DFT results

- AgIrCa2C (P4/mmm): hybrid DFT (HSE06) DOS near EF (about ±0.4 eV) 0.287 states/eV per atom
- Ag3Sr5 (Fmmm), neutral Sr_i defect, 32-atom cell: r2SCAN+D3(BJ) DOS near EF (about ±0.4 eV) 0.707 states/eV per atom